crystal	space group	method	calculated electronic band gap [eV]
Li2BiSbF12	#2	DFT-PBE	2.89